tetragonal Ga$_{2}$GeSe (I$\bar{4}$2d)
functional: r²SCAN
dω_max/dP: 5.2 cm-1/GPa
mode Grüneisen parameter of the highest-frequency phonon: 1.04
minimum mode Grüneisen parameter for frequencies at or above 50 cm-1: -0.9
bulk modulus of elasticity: 60 GPa

TiGeSb (P4/nmm)
functional: r²SCAN
dω_max/dP: 4.6 cm-1/GPa
mode Grüneisen parameter of the highest-frequency phonon: 1.88
minimum mode Grüneisen parameter for frequencies at or above 50 cm-1: 1.5
bulk modulus of elasticity: 107 GPa

orthorhombic cesium tribromide (Pnma)
functional: r2SCAN+rVV10
dω_max/dP: 4.7 cm-1/GPa
mode Grüneisen parameter of the highest-frequency phonon: 0.27
minimum mode Grüneisen parameter for frequencies at or above 50 cm-1: 0.19
bulk modulus of elasticity: 12 GPa

monoclinic aluminum vanadate (C2/m)
functional: r²SCAN
dω_max/dP: 3.8 cm-1/GPa
mode Grüneisen parameter of the highest-frequency phonon: 0.66
minimum mode Grüneisen parameter for frequencies at or above 50 cm-1: -0.38
bulk modulus of elasticity: 169 GPa

Cs2NaHoCl6 (Fm-3m)
functional: r2SCAN+rVV10
dω_max/dP: 13.2 cm-1/GPa
mode Grüneisen parameter of the highest-frequency phonon: 1.10
minimum mode Grüneisen parameter for frequencies at or above 50 cm-1: 0.3
bulk modulus of elasticity: 25 GPa

1T''-niobium ditelluride
functional: r2SCAN+rVV10
dω_max/dP: 3.1 cm-1/GPa
mode Grüneisen parameter of the highest-frequency phonon: 0.42
minimum mode Grüneisen parameter for frequencies at or above 50 cm-1: 0.42
bulk modulus of elasticity: 37 GPa

YZnSn (P63/mmc)
functional: r²SCAN
dω_max/dP: 4.2 cm-1/GPa
mode Grüneisen parameter of the highest-frequency phonon: 1.38
minimum mode Grüneisen parameter for frequencies at or above 50 cm-1: 0.6
bulk modulus of elasticity: 68 GPa

rhombohedral Y$_{6}$IrO$_{12}$ (R$\bar{3}$)
functional: r²SCAN
dω_max/dP: 4.8 cm-1/GPa
mode Grüneisen parameter of the highest-frequency phonon: 1.05
minimum mode Grüneisen parameter for frequencies at or above 50 cm-1: 0.9
bulk modulus of elasticity: 155 GPa

PrNi2B2C (I4/mmm)
functional: r²SCAN
dω_max/dP: 6.0 cm-1/GPa
mode Grüneisen parameter of the highest-frequency phonon: 0.86
minimum mode Grüneisen parameter for frequencies at or above 50 cm-1: 0.86
bulk modulus of elasticity: 180 GPa

Sr3Ti2RuO9 (P-3m1)
functional: r²SCAN
dω_max/dP: 7.0 cm-1/GPa
mode Grüneisen parameter of the highest-frequency phonon: 1.66
minimum mode Grüneisen parameter for frequencies at or above 50 cm-1: -0.5
bulk modulus of elasticity: 191 GPa

monoclinic Mn$_{2}$VSbO$_{6}$ (P2$_{1}$/c)
functional: r2SCAN+U
dω_max/dP: 4.3 cm-1/GPa
mode Grüneisen parameter of the highest-frequency phonon: 1.11
minimum mode Grüneisen parameter for frequencies at or above 50 cm-1: 0.02
bulk modulus of elasticity: 186 GPa

BaSb2 (P21/m)
functional: r2SCAN+rVV10
dω_max/dP: 2.3 cm-1/GPa
mode Grüneisen parameter of the highest-frequency phonon: 0.50
minimum mode Grüneisen parameter for frequencies at or above 50 cm-1: 0.3
bulk modulus of elasticity: 32 GPa

rhombohedral tricalcium silicate
functional: r²SCAN
dω_max/dP: 7.2 cm-1/GPa
mode Grüneisen parameter of the highest-frequency phonon: 0.80
minimum mode Grüneisen parameter for frequencies at or above 50 cm-1: -5.5
bulk modulus of elasticity: 108 GPa

monoclinic Ba$_{2}$Mg$_{3}$Si$_{4}$ (C2/m)
functional: r²SCAN
dω_max/dP: 10.5 cm-1/GPa
mode Grüneisen parameter of the highest-frequency phonon: 1.41
minimum mode Grüneisen parameter for frequencies at or above 50 cm-1: 0.81
bulk modulus of elasticity: 53 GPa

cubic Cr$_{3}$Ir (Pm$\bar{3}$n)
functional: r²SCAN
dω_max/dP: 3.0 cm-1/GPa
mode Grüneisen parameter of the highest-frequency phonon: 1.71
minimum mode Grüneisen parameter for frequencies at or above 50 cm-1: 1.47
bulk modulus of elasticity: 165 GPa

orthorhombic SrCuO$_{2}$
functional: r²SCAN
dω_max/dP: 4.2 cm-1/GPa
mode Grüneisen parameter of the highest-frequency phonon: 0.68
minimum mode Grüneisen parameter for frequencies at or above 50 cm-1: -1.6
bulk modulus of elasticity: 91 GPa

monoclinic titanium trifluoride (C2/c)
functional: r2SCAN+U
dω_max/dP: -10.4 cm-1/GPa
mode Grüneisen parameter of the highest-frequency phonon: -0.18
bulk modulus of elasticity: 11 GPa

CdGa4Sb4Se (R3m)
functional: r2SCAN+rVV10
dω_max/dP: 5.3 cm-1/GPa
mode Grüneisen parameter of the highest-frequency phonon: 1.20
minimum mode Grüneisen parameter for frequencies at or above 50 cm-1: 0.9
bulk modulus of elasticity: 55 GPa

vacancy-ordered double perovskite Cs₂PdI₆
functional: r2SCAN+rVV10
dω_max/dP: 3.4 cm-1/GPa
mode Grüneisen parameter of the highest-frequency phonon: 0.25
minimum mode Grüneisen parameter for frequencies at or above 50 cm-1: 0.1
bulk modulus of elasticity: 15 GPa

TiAl3-type Pd$_{3}$In (I4/mmm)
functional: r²SCAN
dω_max/dP: 3.2 cm-1/GPa
mode Grüneisen parameter of the highest-frequency phonon: 2.59
minimum mode Grüneisen parameter for frequencies at or above 50 cm-1: 2.4
bulk modulus of elasticity: 160 GPa

cubic ordered In$_{0.875}$Ga$_{0.125}$P (F$\bar{4}$3m)
functional: r2SCAN+rVV10
dω_max/dP: 5.9 cm-1/GPa
mode Grüneisen parameter of the highest-frequency phonon: 1.24
minimum mode Grüneisen parameter for frequencies at or above 50 cm-1: -1.9
bulk modulus of elasticity: 72 GPa

ZrCuGeAs (P4/nmm)
functional: r²SCAN
dω_max/dP: 3.1 cm-1/GPa
mode Grüneisen parameter of the highest-frequency phonon: 1.64
minimum mode Grüneisen parameter for frequencies at or above 50 cm-1: 1.25
bulk modulus of elasticity: 125 GPa

trigonal Ti$_{6}$O (P$\bar{3}$1m)
functional: r²SCAN
dω_max/dP: 5.6 cm-1/GPa
mode Grüneisen parameter of the highest-frequency phonon: 1.59
minimum mode Grüneisen parameter for frequencies at or above 50 cm-1: 0.6
bulk modulus of elasticity: 142 GPa

monoclinic ZnIn$_{2}$Se$_{2}$S$_{2}$ (C2)
functional: r2SCAN+rVV10
dω_max/dP: 6.6 cm-1/GPa
mode Grüneisen parameter of the highest-frequency phonon: 0.84
minimum mode Grüneisen parameter for frequencies at or above 50 cm-1: -0.2
bulk modulus of elasticity: 40 GPa

trigonal HoCrTeO$_{6}$ (P$\bar{3}$1c)
functional: r2SCAN+U
dω_max/dP: 4.7 cm-1/GPa
mode Grüneisen parameter of the highest-frequency phonon: 1.03
minimum mode Grüneisen parameter for frequencies at or above 50 cm-1: -0.69
bulk modulus of elasticity: 163 GPa

fluorite-type niobium dihydride (Fm$\bar{3}$m)
functional: r²SCAN
dω_max/dP: 8.1 cm-1/GPa
mode Grüneisen parameter of the highest-frequency phonon: 1.17
minimum mode Grüneisen parameter for frequencies at or above 50 cm-1: 1.17
bulk modulus of elasticity: 187 GPa

monoclinic NaEr(PO$_{4}$)F (C2/m)
functional: r²SCAN
dω_max/dP: 5.5 cm-1/GPa
mode Grüneisen parameter of the highest-frequency phonon: 0.62
minimum mode Grüneisen parameter for frequencies at or above 50 cm-1: -1.1
bulk modulus of elasticity: 122 GPa

ScNbO4 (C2/m)
functional: r²SCAN
dω_max/dP: 5.1 cm-1/GPa
mode Grüneisen parameter of the highest-frequency phonon: 0.98
minimum mode Grüneisen parameter for frequencies at or above 50 cm-1: -2.16
bulk modulus of elasticity: 166 GPa

tetragonal CaAg$_{2}$SnS$_{4}$ (I$\bar{4}$2m)
functional: r2SCAN+rVV10
dω_max/dP: 9.7 cm-1/GPa
mode Grüneisen parameter of the highest-frequency phonon: 1.17
minimum mode Grüneisen parameter for frequencies at or above 50 cm-1: -1.0
bulk modulus of elasticity: 42 GPa

tetragonal Pd$_{5}$ZnSe (P4/mmm)
functional: r²SCAN
dω_max/dP: 3.8 cm-1/GPa
mode Grüneisen parameter of the highest-frequency phonon: 2.64
minimum mode Grüneisen parameter for frequencies at or above 50 cm-1: 1.9
bulk modulus of elasticity: 152 GPa

triclinic YbMoO$_{4}$Cl (P$\bar{1}$)
functional: r²SCAN
dω_max/dP: 6.0 cm-1/GPa
mode Grüneisen parameter of the highest-frequency phonon: 0.40
minimum mode Grüneisen parameter for frequencies at or above 50 cm-1: -1.9
bulk modulus of elasticity: 63 GPa

hexagonal Ti$_{5}$Sn$_{3}$ (P6$_{3}$/mcm)
functional: r²SCAN
dω_max/dP: 5.0 cm-1/GPa
mode Grüneisen parameter of the highest-frequency phonon: 1.78
minimum mode Grüneisen parameter for frequencies at or above 50 cm-1: 0.6
bulk modulus of elasticity: 114 GPa